Q: What does HISS give for a substitutional fluorine impurity (F_O) in an amorphous oxide of Ga and Zn in the atomic ratio 5:1 (at an O site originally bonded to Ga at 1.82 Å, Ga at 1.84 Å, Ga at 1.95 Å) (remark: a learned potential made the glass; not checked against measurements; one site in one model; may include the glass's own relaxation; the ion has left its site, so it's more like an interstitial near a neutral vacancy)?
A: The (1−/1+) charge transition level below the CBM is 0.49 eV.